At the ωB97X-D3(BJ) level, gaseous GaCl3(OH2)⁺ (doublet, cation of: aquatrichlorogallium) shows a maximum bond angle θ(Cl-Ga-O) of 105 degrees.